With HSE06, we obtain for Mg on the Al site next to Mg on the Al site (MgAl–MgAl) in aluminum nitride (in its lowest form at each charge) (remark: a charge isn't stable at this strain; not checked against measurements) a formation enthalpy change of the defect in charge state +1 with +2% equibiaxial strain in the (001) plane, Fermi energy at the valence-band edge of -435 meV.